DFT results

diamond (C), complex formed by H at an interstitial site and a C interstitial ($\mathrm{H_{i}}$–$\mathrm{C_{i}}$), charge 0, spin 1/2, about Cs symmetry, nucleus: C with 4 C at 1.50 to 1.56 Å, 2.21 Å from the atom with the most spin, mean of 2 alike by r²SCAN on HSE06 geometries (remark: in a test radical the isotropic part was over 25% off the all-electron value) → isotropic ¹³C hyperfine coupling a 42.6 MHz, axial ¹³C hyperfine coupling b (A∥ = a + 2b) 3.69 MHz
4H-SiC, complex formed by H at an interstitial site and a C vacancy defect ($\mathrm{H_{i}}$–$\mathrm{Vac_{C}}$), 4H polytype, charge 0, spin 1/2, on the quasi-cubic site of C, about Cs symmetry, nucleus: C with 4 Si at 1.88 to 1.91 Å, 4.82 Å from the atom with the most spin by r²SCAN on HSE06 geometries (remark: in a test radical the isotropic part was over 25% off the all-electron value) → isotropic ¹³C hyperfine coupling a 29.8 MHz, axial ¹³C hyperfine coupling b (A∥ = a + 2b) 3.57 MHz